Computed values

formula & case & theory & remark & result \\
\hline
gaseous IrMe2⁻ & singlet, anion of: dimethyliridium & ωB97M-V//ωB97X-D3(BJ) & a ground state's spin is unsure & electronic energy of the triplet relative to the singlet 0.06 eV \\
gaseous LaF & name: lanthanum monofluoride & ωB97M-V//ωB97X-D3(BJ) & spin-contaminated & electronic energy of the triplet relative to the singlet 0.22 eV \\
gaseous Ga(acac)2⁻ & singlet, rearranged, anion of: bis(acetylacetonato)gallium & r2SCAN-D4//ωB97X-D3(BJ) & - & electronic energy of the triplet relative to the singlet 0.54 eV \\
gaseous IrCl2(OH) & name: dichloro(hydroxo)iridium & PBE0-D3(BJ)//ωB97X-D3(BJ) & a ground state's spin is unsure & electronic energy of the triplet relative to the singlet 0.10 eV \\
gaseous Zr(MeCp)Me(OMe)⁻ & singlet, anion of: methoxo(methyl)(methylcyclopentadienyl)zirconium & PBE0-D3(BJ)//ωB97X-D3(BJ) & - & electronic energy of the triplet relative to the singlet 0.02 eV \\
gaseous CrOCl3⁺ & singlet, cation of: trichlorooxochromium & r2SCAN-D4//ωB97X-D3(BJ) & - & electronic energy of the triplet relative to the singlet 2.21 eV \\
gaseous TaFCl3⁻ & singlet, anion of: trichlorofluorotantalum & r2SCAN-D4//ωB97X-D3(BJ) & - & electronic energy of the triplet relative to the singlet 0.26 eV \\
gaseous MoCp(CO)(NO) & name: carbonyl(cyclopentadienyl)(nitrosyl)molybdenum & PBE0-D3(BJ)//ωB97X-D3(BJ) & - & electronic energy of the triplet relative to the singlet 0.19 eV \\
gaseous MoBr5⁺ & singlet, cation of: molybdenum pentabromide & PBE0-D3(BJ)//ωB97X-D3(BJ) & a ground state's spin is unsure & electronic energy of the triplet relative to the singlet 0.24 eV \\
gaseous HfCp(NH2) & name: amido(cyclopentadienyl)hafnium & B2GP-PLYP-D3(BJ)//ωB97X-D3(BJ) & - & electronic energy of the triplet relative to the singlet 0.19 eV \\
gaseous W(NtBu)2 & name: bis(tert-butylimido)tungsten & ωB97M-V//ωB97X-D3(BJ) & spin-contaminated & electronic energy of the triplet relative to the singlet 0.38 eV \\
gaseous IrO2(OH) & name: hydroxodioxoiridium & ωB97M-V//ωB97X-D3(BJ) & - & electronic energy of the triplet relative to the singlet 0.53 eV \\
gaseous HfH2 & name: hafnium dihydride & PBE0-D3(BJ)//ωB97X-D3(BJ) & - & electronic energy of the triplet relative to the singlet 0.16 eV \\
gaseous MoH(CO)3⁺ & singlet, cation of: tricarbonylhydridomolybdenum & PBE0-D3(BJ)//ωB97X-D3(BJ) & - & electronic energy of the triplet relative to the singlet 0.50 eV \\
gaseous Zr(NMe2)2(OH)⁻ & singlet, anion of: bis(dimethylamido)(hydroxo)zirconium & PBE0-D3(BJ)//ωB97X-D3(BJ) & - & electronic energy of the triplet relative to the singlet 0.43 eV \\
gaseous Rh(OH)2⁺ & singlet, cation of: dihydroxorhodium & B2GP-PLYP-D3(BJ)//ωB97X-D3(BJ) & a ground state's spin is unsure & electronic energy of the triplet relative to the singlet 0.16 eV; electronic energy of the quintet relative to the singlet 0.34 eV \\
gaseous TaCl3(NEtMe)⁻ & singlet, anion of: trichloro(ethylmethylamido)tantalum & r2SCAN-D4//ωB97X-D3(BJ) & a ground state's spin is unsure & electronic energy of the triplet relative to the singlet 0.08 eV \\
gaseous Mo(C6H6)(CO)2 & name: (benzene)dicarbonylmolybdenum & PBE0-D3(BJ)//ωB97X-D3(BJ) & - & electronic energy of the triplet relative to the singlet 0.38 eV \\
gaseous PFBr⁻ & singlet, anion of: bromofluorophosphorus & r2SCAN-D4//ωB97X-D3(BJ) & - & electronic energy of the triplet relative to the singlet 0.11 eV \\
gaseous IrOCl4⁺ & singlet, rearranged, cation of: tetrachlorooxoiridium & r2SCAN-D4//ωB97X-D3(BJ) & - & electronic energy of the triplet relative to the singlet 0.01 eV \\
gaseous AsF2⁻ & singlet, anion of: arsenic difluoride & ωB97M-V//ωB97X-D3(BJ) & - & electronic energy of the triplet relative to the singlet 0.39 eV \\
gaseous ZrO(OH)⁻ & singlet, anion of: hydroxooxozirconium & ωB97M-V//ωB97X-D3(BJ) & - & electronic energy of the triplet relative to the singlet 0.61 eV \\
gaseous IrOBr2⁺ & singlet, cation of: dibromooxoiridium & PBE0-D3(BJ)//ωB97X-D3(BJ) & - & electronic energy of the triplet relative to the singlet 0.10 eV \\
gaseous RuO2(OH)⁺ & singlet, cation of: hydroxodioxoruthenium & ωB97M-V//ωB97X-D3(BJ) & - & electronic energy of the triplet relative to the singlet 0.19 eV \\
gaseous HfI(NMe2)2⁻ & singlet, anion of: bis(dimethylamido)iodohafnium & PBE0-D3(BJ)//ωB97X-D3(BJ) & - & electronic energy of the triplet relative to the singlet 0.34 eV \\
gaseous Rh(EtCp)(C2H4) & name: (ethylcyclopentadienyl)(ethylene)rhodium & PBE0-D3(BJ)//ωB97X-D3(BJ) & - & electronic energy of the triplet relative to the singlet 0.36 eV \\
gaseous MoCl4I⁺ & singlet, cation of: tetrachloroiodomolybdenum & ωB97M-V//ωB97X-D3(BJ) & a ground state's spin is unsure & electronic energy of the triplet relative to the singlet 0.00 eV \\
gaseous HfClBr & name: bromochlorohafnium & r2SCAN-D4//ωB97X-D3(BJ) & - & electronic energy of the triplet relative to the singlet 0.18 eV \\
gaseous ZrCl2(OMe)⁻ & singlet, anion of: dichloro(methoxo)zirconium & r2SCAN-D4//ωB97X-D3(BJ) & - & electronic energy of the triplet relative to the singlet 0.11 eV \\
gaseous Mo(MeCp)(CO)(NO) & name: carbonyl(methylcyclopentadienyl)(nitrosyl)molybdenum & PBE0-D3(BJ)//ωB97X-D3(BJ) & - & electronic energy of the triplet relative to the singlet 0.22 eV \\
gaseous HfBr2 & name: hafnium dibromide & PBE0-D3(BJ)//ωB97X-D3(BJ) & - & electronic energy of the triplet relative to the singlet 0.26 eV \\
gaseous La(iPrCp) & name: (isopropylcyclopentadienyl)lanthanum & r2SCAN-D4//ωB97X-D3(BJ) & a ground state's spin is unsure & electronic energy of the triplet relative to the singlet -0.03 eV \\